Computed values

the gas-phase protolysis BCl3 + (CH3)3CNH2 → BCl2NHC(CH3)3 + HCl
functional: ωB97X-D3(BJ)
new B–N bond length in the first product: 1.39 Å
MBO of the newly formed B–N bond in product 1: 1.47
Hirshfeld charge q(B) in the first product: 0.16 e
length of the newly formed H–Cl bond in the second product: 1.28 Å
Mayer bond index for the H-Cl bond formed in the second product: 0.99